DFT results

the F adatom adsorbed above the outer Se atomic plane of free-standing monolayer Janus 2H-WSSe was studied in HSE06 (remark: such sites, shapes and spins missed their lab check), where its height of the F atom above the outermost atomic plane (q = 0) equals 1.77 Å, its Bader (QTAIM) charge of the F atom, q = 0 equals -0.60 e, its total spin moment, charge state -1 equals 0.0 μB, its separation between the F atom and its closest neighbour, Se, for q = -1 equals 2.53 Å, its height of the F atom above the outermost atomic plane (q = -1) equals 1.75 Å and its Bader (QTAIM) charge of the F atom, q = -1 equals -0.80 e.